Calculated properties

In the lab, FeRh (Pm-3m) shows an ordered moment of 3.1 μB (ordered, for Fe, ferromagnetic phase, approximate). According to optB88-vdW, B2 FeRh has a density of states within about 0.2 eV of the Fermi level of 1.157 states/eV per atom, a mean Fermi velocity of 2.943 10⁵ m/s, a spin polarisation near the Fermi level of -79.75 % and a largest spin moment on one atom of 3.100 μB. According to r2SCAN, B4 Co3 Fe1 Y2 (C222) (+3.6% [001] uniaxial strain) has a density of states within about 0.2 eV of the Fermi level of 0.347 states/eV per atom, an energy relative to the unstrained cell of 15.77 meV/atom and a uniaxial stress, positive in tension of 11.69 GPa. According to PBEsol, B27 TiSi has a density of states within about 0.2 eV of the Fermi level of 0.314 states/eV per atom. At the PBEsol level, Au3 Cd1 (Fm-3m) shows a density of states within about 0.2 eV of the Fermi level of 0.275 states/eV per atom and a mean Fermi velocity of 13.96 10⁵ m/s. According to PBE, Li1 O3 Os1 (R-3c) (+1.5% equibiaxial strain in (10-10)) has a density of states within about 0.2 eV of the Fermi level of 0.561 states/eV per atom, an energy relative to the unstrained cell of 4.143 meV/atom and a mean in-plane stress, positive in tension of 4.064 GPa. At the r2SCAN+D4 level, ordered Bi2Se0.5Te2.5 (Cm) (under 4 GPa pressure) shows a density of states within about 0.2 eV of the Fermi level of 0.035 states/eV per atom. At the PBE level, Au1 Li3 (Fm-3m) shows a density of states within about 0.2 eV of the Fermi level of 0.333 states/eV per atom and a mean Fermi velocity of 7.267 10⁵ m/s. According to revTPSS, Mo2 Nb1 W1 (P2/m) (-1% equibiaxial strain in (001)) has a density of states within about 0.2 eV of the Fermi level of 0.457 states/eV per atom, a mean Fermi velocity of 7.438 10⁵ m/s, an energy relative to the unstrained cell of 4.509 meV/atom and a mean in-plane stress, positive in tension of -4.368 GPa. According to r2SCAN, ordered Si0.5Ge0.4Sn0.1 (R3m) (under 2 GPa pressure) has a density of states within about 0.2 eV of the Fermi level of 0.075 states/eV per atom. At the PBE level, WC-type NbN (+2.4% equibiaxial strain in (10-10)) shows a density of states within about 0.2 eV of the Fermi level of 0.090 states/eV per atom. According to r2SCAN+SOC, Ge2 Th3 (P4/mbm) (-1.5% equibiaxial strain in (001)) has a density of states within about 0.2 eV of the Fermi level of 0.814 states/eV per atom. According to rev-vdW-DF2, Ge1 Si1 Ta1 Ti1 (Pmmm) has a density of states within about 0.2 eV of the Fermi level of 0.527 states/eV per atom. At the PW91 level, Ag5 Hf1 (F-43m) (under 10 GPa pressure) shows a density of states within about 0.2 eV of the Fermi level of 0.596 states/eV per atom. According to revPBE, Co1 Mo1 Si1 (F-43m) (lattice parameters set to HfCoSi values) has a density of states within about 0.2 eV of the Fermi level of 1.282 states/eV per atom, a mean Fermi velocity of 1.637 10⁵ m/s and a largest spin moment on one atom of 0.581 μB. At the PBEsol level, CaB3C3 (R3m) (on the lattice of CeB3C3) shows a density of states within about 0.2 eV of the Fermi level of 0.229 states/eV per atom. At the PBE level, Zr5C2As3 (R-3m) shows a density of states within about 0.2 eV of the Fermi level of 0.334 states/eV per atom.